Relaxed structures from a DFT study of an Al vacancy near the interface of pseudomorphic Al0.5Ga0.5N on GaN(0001)

They can include metastable forms and reference structures, such as a clean host or a free molecule. Learned potentials proposed many of the starting structures, and made any amorphous part.

A periodic cell (Al79Ga240N320, charge -3), relaxed in HSE06:
639
Lattice="12.7344 11.0283 0 -12.7344 11.0283 0 0 0 25.6158" pbc="T T T"
N 0.001 1.839 0.726
N -4.779 4.594 0.684
N -1.591 4.596 0.728
N 1.588 4.594 0.68
N 4.777 4.596 0.712
N -6.37 7.35 0.682
N -3.183 7.352 0.727
N -0.004 7.351 0.681
N 3.184 7.354 0.723
N 6.365 7.351 0.667
N -11.141 10.111 0.724
N -7.962 10.107 0.68
N -4.775 10.109 0.724
N -1.595 10.107 0.679
N 1.592 10.111 0.725
N 4.772 10.109 0.679
N 7.96 10.112 0.722
N 11.14 10.109 0.679
N -9.555 12.865 0.679
N -6.367 12.869 0.712
N -3.186 12.866 0.667
N 0.002 12.867 0.722
N 3.181 12.865 0.681
N 6.368 12.868 0.726
N 9.548 12.866 0.682
N -4.779 15.622 0.66
N -1.592 15.624 0.711
N 1.59 15.623 0.679
N 4.777 15.624 0.727
N -3.184 18.382 0.71
N -0.002 18.38 0.678
N 3.185 18.382 0.726
Ga -3.189 3.673 1.336
Ga 0.005 3.679 1.348
Ga 3.181 3.675 1.327
Ga -4.781 6.431 1.336
Ga -1.588 6.436 1.349
Ga 1.587 6.431 1.332
Ga 4.782 6.435 1.335
Ga -9.547 9.194 1.347
Ga -6.373 9.188 1.333
Ga -3.18 9.194 1.346
Ga -0.006 9.188 1.333
Ga 3.188 9.193 1.345
Ga 6.362 9.185 1.326
Ga 9.554 9.19 1.339
Ga -7.962 11.947 1.326
Ga -1.6 11.947 1.326
Ga 4.769 11.944 1.334
Ga 7.963 11.949 1.347
Ga 11.137 11.944 1.334
Ga -11.138 11.95 1.347
Ga -4.771 11.954 1.335
Ga 1.595 11.951 1.346
Ga -6.361 14.709 1.333
Ga -3.191 14.703 1.318
Ga 0 14.709 1.339
Ga 3.176 14.702 1.334
Ga 6.371 14.707 1.35
Ga -4.781 17.457 1.318
Ga -1.591 17.463 1.334
Ga 1.585 17.459 1.332
Ga 4.779 17.465 1.349
Ga -0.006 20.215 1.331
N -3.186 3.675 3.297
N 0.001 3.677 3.303
N 3.181 3.676 3.288
N -4.778 6.432 3.296
N -1.591 6.434 3.304
N 1.589 6.432 3.292
N 4.777 6.435 3.292
N -9.55 9.192 3.301
N -6.37 9.189 3.293
N -3.182 9.191 3.301
N -0.003 9.189 3.293
N 3.184 9.192 3.3
N 6.364 9.189 3.287
N 9.552 9.192 3.295
N -11.142 11.949 3.301
N -7.961 11.947 3.287
N -4.774 11.949 3.292
N -1.595 11.947 3.287
N 1.593 11.949 3.301
N 4.773 11.947 3.294
N 7.96 11.949 3.302
N 11.14 11.947 3.294
N -6.366 14.706 3.288
N -3.187 14.704 3.28
N 0.001 14.706 3.295
N 3.181 14.703 3.294
N 6.368 14.705 3.305
N -4.778 17.46 3.28
N -1.591 17.463 3.291
N 1.59 17.461 3.292
N 4.776 17.463 3.304
N -0.002 20.218 3.291
Ga -0.001 1.837 3.934
Ga -4.775 4.596 3.939
Ga -1.592 4.595 3.935
Ga 1.594 4.596 3.935
Ga 4.776 4.595 3.926
Ga -6.367 7.354 3.938
Ga -3.185 7.353 3.935
Ga 0.001 7.353 3.937
Ga 3.184 7.351 3.929
Ga 6.369 7.351 3.929
Ga -11.145 10.109 3.933
Ga -7.959 10.112 3.935
Ga -4.777 10.112 3.929
Ga -1.592 10.112 3.934
Ga 1.59 10.109 3.933
Ga 4.776 10.108 3.934
Ga 7.957 10.107 3.929
Ga 11.142 10.108 3.934
Ga -9.549 12.868 3.933
Ga -6.368 12.869 3.926
Ga -3.184 12.87 3.929
Ga -0.003 12.867 3.929
Ga 3.183 12.866 3.937
Ga 6.365 12.865 3.935
Ga 9.551 12.866 3.938
Ga -4.775 15.624 3.926
Ga -1.596 15.623 3.925
Ga 1.59 15.624 3.934
Ga 4.773 15.623 3.935
Ga -3.187 18.378 3.925
Ga -0.002 18.381 3.931
Ga 3.181 18.381 3.933
N 0 1.838 5.891
N -4.776 4.595 5.894
N -1.592 4.595 5.892
N 1.592 4.596 5.889
N 4.776 4.595 5.88
N -6.368 7.353 5.893
N -3.185 7.352 5.891
N 0 7.353 5.892
N 3.182 7.353 5.883
N 6.368 7.353 5.881
N -11.143 10.11 5.889
N -7.959 10.11 5.889
N -4.776 10.109 5.884
N -1.592 10.11 5.888
N 1.591 10.11 5.889
N 4.775 10.11 5.888
N 7.958 10.109 5.884
N 11.143 10.11 5.888
N -9.551 12.867 5.886
N -6.368 12.868 5.88
N -3.184 12.868 5.881
N -0.001 12.867 5.883
N 3.183 12.867 5.892
N 6.366 12.866 5.891
N 9.55 12.866 5.893
N -4.776 15.624 5.876
N -1.593 15.623 5.879
N 1.591 15.624 5.888
N 4.774 15.623 5.891
N -3.185 18.381 5.879
N 0 18.382 5.885
N 3.183 18.381 5.89
Ga -3.183 3.675 6.532
Ga 0.002 3.676 6.531
Ga 3.188 3.677 6.529
Ga -4.776 6.435 6.531
Ga -1.592 6.434 6.531
Ga 1.594 6.434 6.53
Ga 4.776 6.433 6.525
Ga -9.551 9.192 6.531
Ga -6.367 9.194 6.53
Ga -3.185 9.193 6.53
Ga -0.001 9.192 6.531
Ga 3.183 9.189 6.53
Ga 6.368 9.188 6.528
Ga 9.549 9.187 6.528
Ga -11.14 11.949 6.532
Ga 1.587 11.948 6.531
Ga 4.774 11.946 6.531
Ga 7.958 11.943 6.532
Ga 11.144 11.946 6.531
Ga -7.957 11.951 6.529
Ga -4.776 11.95 6.525
Ga -1.594 11.951 6.528
Ga -6.364 14.707 6.53
Ga -3.187 14.707 6.529
Ga -0.005 14.705 6.527
Ga 3.18 14.705 6.531
Ga 6.365 14.703 6.532
Ga -4.775 17.459 6.529
Ga -1.595 17.461 6.524
Ga 1.589 17.462 6.529
Ga 4.773 17.462 6.531
Ga 0 20.218 6.53
N -3.184 3.675 8.485
N 0.001 3.677 8.486
N 3.184 3.676 8.476
N -4.776 6.433 8.485
N -1.593 6.433 8.486
N 1.592 6.434 8.482
N 4.772 6.435 8.47
N -9.55 9.191 8.485
N -6.367 9.191 8.482
N -3.185 9.19 8.484
N -0.001 9.191 8.483
N 3.182 9.191 8.484
N 6.367 9.192 8.475
N 9.55 9.192 8.477
N -11.14 11.949 8.486
N -7.959 11.949 8.476
N -4.776 11.945 8.47
N -1.592 11.948 8.475
N 1.588 11.948 8.486
N 4.773 11.948 8.484
N 7.958 11.946 8.487
N 11.144 11.948 8.484
N -6.365 14.707 8.475
N -3.186 14.707 8.471
N -0.001 14.704 8.477
N 3.182 14.705 8.483
N 6.366 14.703 8.487
N -4.775 17.461 8.471
N -1.59 17.464 8.47
N 1.592 17.462 8.48
N 4.775 17.461 8.486
N 0.001 20.22 8.481
Ga 0.002 1.837 9.128
Ga -4.775 4.595 9.123
Ga -1.591 4.594 9.126
Ga 1.6 4.595 9.127
Ga 4.781 4.597 9.13
Ga 3.188 7.349 9.128
Ga 6.37 7.348 9.126
Ga -6.367 7.357 9.124
Ga -3.185 7.355 9.126
Ga 0.003 7.353 9.124
Ga -11.144 10.11 9.128
Ga -7.957 10.117 9.127
Ga -4.777 10.117 9.128
Ga -1.593 10.116 9.126
Ga 1.59 10.11 9.128
Ga 4.778 10.106 9.126
Ga 7.957 10.101 9.132
Ga 11.141 10.106 9.126
Ga -9.542 12.871 9.13
Ga -6.364 12.872 9.13
Ga -3.187 12.872 9.126
Ga -0.009 12.87 9.131
Ga 3.181 12.867 9.124
Ga 6.365 12.862 9.127
Ga 9.552 12.863 9.125
Ga -1.599 15.625 9.129
Ga 1.586 15.624 9.125
Ga 4.771 15.622 9.126
Ga -3.187 18.375 9.129
Ga -0.005 18.379 9.124
Ga 3.179 18.381 9.126
Ga -4.773 15.626 9.153
N 0 1.839 11.082
N -4.774 4.595 11.076
N -1.596 4.592 11.082
N 1.594 4.597 11.075
N 4.768 4.604 11.062
N -3.187 7.348 11.082
N -6.365 7.351 11.076
N 0 7.352 11.076
N 3.175 7.355 11.08
N 6.357 7.357 11.054
N -11.142 10.111 11.082
N -7.956 10.111 11.075
N -4.778 10.102 11.08
N -1.59 10.108 11.074
N 1.586 10.11 11.082
N 4.775 10.114 11.074
N 7.955 10.104 11.083
N 11.146 10.114 11.074
N -9.543 12.871 11.079
N -6.364 12.856 11.062
N -3.186 12.857 11.054
N -0.008 12.867 11.083
N 3.182 12.87 11.076
N 6.364 12.864 11.083
N 9.552 12.866 11.078
N -4.77 15.628 11.081
N -1.587 15.633 11.059
N 1.595 15.626 11.072
N 4.774 15.621 11.082
N -3.174 18.383 11.059
N 0.008 18.387 11.073
N 3.183 18.379 11.081
Ga -3.186 3.671 11.723
Ga 0.008 3.679 11.713
Ga 3.202 3.684 11.743
Ga -4.779 6.432 11.722
Ga -1.589 6.434 11.712
Ga 1.594 6.431 11.725
Ga 4.788 6.431 11.717
Ga -9.545 9.195 11.713
Ga -6.369 9.194 11.725
Ga -3.183 9.196 11.714
Ga -0.006 9.19 11.724
Ga 3.185 9.191 11.715
Ga 6.365 9.17 11.739
Ga 9.552 9.173 11.728
Ga 4.768 11.943 11.725
Ga 7.96 11.937 11.716
Ga 11.144 11.943 11.725
Ga -11.13 11.954 11.716
Ga -7.943 11.959 11.743
Ga -4.773 11.961 11.716
Ga -1.612 11.957 11.738
Ga 1.583 11.953 11.716
Ga -0.017 14.714 11.728
Ga 3.175 14.705 11.724
Ga 6.368 14.702 11.712
Ga -1.6 17.459 11.715
Ga 1.585 17.46 11.723
Ga 4.776 17.463 11.712
Ga -0.003 20.218 11.724
Ga -6.352 14.714 11.777
Ga -3.194 14.709 11.794
Ga -4.777 17.453 11.794
N -2.974 14.544 13.628
N -6.538 14.606 13.615
N -4.81 17.727 13.628
N -3.218 3.659 13.689
N 0.015 3.701 13.666
N 3.102 3.661 13.695
N -4.807 6.409 13.689
N -1.565 6.447 13.667
N 1.555 6.417 13.69
N 4.794 6.465 13.665
N -9.523 9.193 13.666
N -6.397 9.161 13.69
N -3.155 9.193 13.667
N -0.026 9.154 13.689
N 3.202 9.216 13.668
N 6.298 9.232 13.693
N 9.614 9.262 13.666
N -8.012 11.882 13.695
N -4.74 11.948 13.665
N -1.595 11.868 13.693
N 11.123 11.949 13.69
N -11.112 11.965 13.668
N 1.622 11.965 13.667
N 4.734 11.95 13.69
N 7.989 11.972 13.667
N 0.088 14.725 13.666
N 3.17 14.694 13.689
N 6.401 14.722 13.665
N 1.569 17.447 13.689
N -1.547 17.49 13.66
N 4.81 17.476 13.666
N -0.02 20.209 13.69
Ga 0.011 1.848 14.282
Al -4.777 4.591 14.27
Ga -1.595 4.595 14.284
Al 1.582 4.595 14.272
Ga 4.807 4.588 14.28
Al 0.001 7.344 14.271
Al -6.367 7.35 14.271
Ga -3.184 7.351 14.284
Ga 3.193 7.351 14.282
Al 6.38 7.368 14.26
Ga -11.134 10.113 14.282
Al -7.964 10.098 14.271
Ga -4.773 10.119 14.282
Al -1.587 10.086 14.274
Ga 1.586 10.113 14.282
Al 4.757 10.128 14.274
Ga 7.961 10.093 14.271
Al 11.153 10.124 14.271
Al -9.537 12.873 14.263
Ga -6.359 12.898 14.28
Al -3.166 12.872 14.26
Ga -0.017 12.878 14.271
Al 3.173 12.875 14.27
Ga 6.368 12.864 14.281
Al 9.55 12.863 14.268
Ga -1.609 15.612 14.268
Al 1.603 15.626 14.271
Ga 4.784 15.624 14.284
Ga -3.203 18.376 14.268
Al -0.008 18.378 14.268
Ga 3.184 18.378 14.284
N 0.031 1.86 16.245
N -4.809 4.574 16.168
N -1.569 4.611 16.245
N 1.547 4.58 16.172
N -6.399 7.328 16.169
N -0.036 7.329 16.171
N -3.158 7.362 16.246
N 3.205 7.374 16.247
N 6.317 7.355 16.169
N -11.11 10.127 16.245
N -7.993 10.076 16.172
N -4.747 10.117 16.247
N -1.623 10.073 16.174
N 1.614 10.127 16.245
N 4.73 10.104 16.173
N 7.987 10.131 16.241
N 11.121 10.104 16.171
N -9.584 12.847 16.169
N -3.209 12.824 16.169
N 9.518 12.85 16.168
N 0.028 12.882 16.241
N 3.147 12.854 16.169
N 6.394 12.885 16.243
N -1.54 15.648 16.241
N 1.572 15.609 16.171
N 4.809 15.64 16.245
N -3.138 18.417 16.241
N -0.025 18.367 16.169
N 3.215 18.393 16.245
N 4.787 4.618 16.253
N -6.343 12.866 16.253
N -4.806 15.608 16.722
Ga -3.195 3.669 16.808
Al 0.004 3.682 16.806
Ga 3.177 3.676 16.802
Ga -4.786 6.426 16.809
Al -1.588 6.435 16.805
Ga 1.585 6.427 16.808
Al 4.788 6.434 16.801
Al -9.545 9.19 16.805
Ga -6.375 9.186 16.807
Al -3.181 9.192 16.805
Ga -0.01 9.181 16.809
Al 3.185 9.194 16.804
Ga 6.354 9.185 16.802
Al 9.559 9.193 16.795
Ga -7.962 11.941 16.801
Ga -1.606 11.94 16.802
Ga 4.761 11.946 16.808
Al 7.963 11.946 16.799
Ga 11.137 11.945 16.808
Al -11.132 11.953 16.801
Al -4.77 11.959 16.801
Al 1.589 11.954 16.8
Al -6.372 14.702 16.818
Ga -3.182 14.697 16.776
Al 0.003 14.712 16.795
Ga 3.174 14.702 16.809
Al 6.372 14.706 16.805
Ga -4.782 17.469 16.776
Al -1.595 17.461 16.794
Ga 1.579 17.457 16.807
Al 4.78 17.464 16.805
Ga -0.008 20.213 16.805
N 0.023 3.697 18.704
N -1.561 6.451 18.704
N 4.803 6.456 18.707
N -9.522 9.201 18.703
N -3.15 9.203 18.704
N 3.213 9.214 18.703
N 9.591 9.231 18.698
N -11.115 11.964 18.701
N -4.743 11.96 18.707
N 1.628 11.966 18.7
N 7.991 11.973 18.699
N -6.428 14.669 18.743
N 0.053 14.721 18.699
N 6.402 14.725 18.702
N -1.555 17.484 18.701
N 4.81 17.479 18.703
N -3.219 3.659 18.772
N 3.124 3.653 18.772
N -4.809 6.412 18.773
N 1.556 6.415 18.774
N -6.401 9.165 18.773
N -0.03 9.165 18.774
N 6.324 9.195 18.771
N -8.008 11.906 18.771
N -1.612 11.909 18.772
N 4.74 11.938 18.773
N 11.111 11.937 18.772
N -3.142 14.641 18.794
N 3.158 14.688 18.773
N 1.561 17.443 18.773
N -4.81 17.531 18.794
N -0.031 20.203 18.772
Al -4.785 15.619 19.054
Ga 0.008 1.844 19.334
Al -4.783 4.591 19.336
Ga -1.588 4.599 19.336
Al 1.579 4.591 19.334
Ga 4.761 4.596 19.34
Al -6.374 7.348 19.335
Al -0.005 7.346 19.336
Ga -3.177 7.356 19.336
Ga 3.193 7.356 19.331
Al 6.361 7.364 19.334
Ga -11.137 10.113 19.332
Al -7.97 10.099 19.333
Ga -4.769 10.116 19.332
Al -1.595 10.1 19.334
Ga 1.598 10.115 19.333
Al 4.765 10.113 19.333
Ga 7.966 10.112 19.326
Al 11.137 10.111 19.331
Al -9.559 12.861 19.329
Ga -6.375 12.854 19.341
Al -3.178 12.856 19.335
Ga 0.004 12.872 19.326
Al 3.174 12.866 19.334
Ga 6.375 12.87 19.333
Al 9.543 12.863 19.333
Ga -1.579 15.622 19.328
Al 1.587 15.619 19.332
Ga 4.784 15.627 19.336
Ga -3.179 18.395 19.328
Al -0.011 18.376 19.33
Ga 3.188 18.381 19.335
N -4.814 15.602 21.133
N -4.812 4.574 21.232
N 1.549 4.575 21.232
N -6.403 7.328 21.232
N -0.039 7.33 21.232
N 6.317 7.343 21.235
N -7.997 10.082 21.231
N -1.627 10.083 21.232
N 4.735 10.095 21.231
N 11.109 10.094 21.23
N -9.589 12.844 21.229
N -3.219 12.829 21.235
N 3.147 12.848 21.231
N 9.514 12.848 21.23
N 1.56 15.603 21.231
N -0.031 18.364 21.229
N 0.029 1.857 21.301
N -1.566 4.612 21.302
N 4.788 4.619 21.309
N -3.155 7.366 21.302
N 3.205 7.374 21.3
N -11.112 10.127 21.3
N -4.747 10.117 21.301
N 1.619 10.128 21.3
N 7.988 10.131 21.297
N -6.341 12.866 21.309
N 0.03 12.883 21.298
N 6.396 12.885 21.3
N -1.552 15.646 21.302
N 4.806 15.64 21.302
N -3.145 18.406 21.302
N 3.214 18.395 21.302
Al -6.347 14.717 21.807
Ga -3.218 14.712 21.799
Ga -4.787 17.429 21.799
Ga -3.196 3.669 21.864
Al 0.003 3.679 21.866
Ga 3.172 3.67 21.86
Ga -4.787 6.427 21.864
Al -1.588 6.435 21.867
Ga 1.581 6.427 21.861
Al 4.776 6.439 21.86
Al -9.548 9.191 21.864
Ga -6.379 9.183 21.861
Al -3.18 9.191 21.864
Ga -0.011 9.184 21.862
Al 3.186 9.195 21.863
Ga 6.356 9.184 21.858
Al 9.554 9.191 21.859
Ga -7.97 11.94 21.86
Al -4.772 11.946 21.861
Ga -1.604 11.942 21.858
Ga 4.763 11.943 21.862
Al 7.963 11.949 21.863
Ga 11.132 11.942 21.861
Al -11.138 11.95 21.863
Al 1.593 11.952 21.862
Al 0.001 14.708 21.86
Ga 3.171 14.699 21.863
Al 6.371 14.706 21.866
Al -1.588 17.465 21.856
Ga 1.579 17.455 21.86
Al 4.779 17.463 21.866
Ga -0.011 20.213 21.859
N -6.33 14.726 23.73
N -3.219 3.657 23.827
N 0.032 3.697 23.764
N 3.145 3.654 23.824
N -4.811 6.413 23.827
N 1.555 6.413 23.825
N -1.558 6.453 23.764
N 4.806 6.456 23.76
N -9.517 9.209 23.762
N -6.403 9.168 23.825
N -3.149 9.208 23.763
N -0.034 9.169 23.825
N 3.217 9.212 23.762
N 6.332 9.175 23.822
N 9.585 9.215 23.759
N -7.998 11.925 23.824
N -1.624 11.925 23.823
N 4.741 11.93 23.825
N 11.107 11.929 23.825
N -11.11 11.967 23.762
N -4.741 11.962 23.76
N 1.627 11.968 23.761
N 7.993 11.97 23.762
N -3.221 14.686 23.793
N 0.037 14.723 23.76
N 3.15 14.685 23.825
N 6.402 14.725 23.764
N -4.811 17.44 23.793
N 1.558 17.442 23.824
N -1.555 17.484 23.757
N 4.81 17.481 23.764
N -0.035 20.2 23.823
Ga 0.004 1.841 24.387
Al -4.78 4.593 24.399
Ga -1.588 4.598 24.39
Al 1.588 4.593 24.395
Ga 4.787 4.596 24.367
Al -0.004 7.35 24.397
Al 6.368 7.347 24.376
Al -6.372 7.35 24.398
Ga -3.179 7.356 24.389
Ga 3.189 7.355 24.385
Ga -11.139 10.112 24.386
Al -7.964 10.108 24.395
Ga -4.772 10.113 24.385
Al -1.596 10.108 24.394
Ga 1.596 10.113 24.386
Al 4.771 10.107 24.394
Ga 7.963 10.112 24.383
Al 11.137 10.107 24.394
Al -9.556 12.864 24.394
Ga -6.362 12.877 24.367
Al -3.189 12.871 24.376
Ga 0.004 12.87 24.383
Al 3.179 12.865 24.396
Ga 6.371 12.869 24.388
Al 9.546 12.864 24.397
Al -4.779 15.622 24.366
Ga -1.596 15.624 24.365
Al 1.585 15.621 24.394
Ga 4.779 15.626 24.389
Ga -3.186 18.379 24.365
Al -0.007 18.378 24.392
Ga 3.187 18.383 24.387
